Calculated properties

Compound; Functional; Remark; ΔG_ads (harmonic approximation, 200 °C, 10 Pa) [eV]; ΔG_ads (harmonic approximation, 300 °C, 10 Pa) [eV]; ΔG_ads (harmonic approximation, 400 °C, 10 Pa) [eV]
CH4 adsorbed on Mo(110); r2SCAN+rVV10//rev-vdW-DF2; the same calculation in rev-vdW-DF2 missed its lab check on binding energies; 0.61; 0.76; 0.90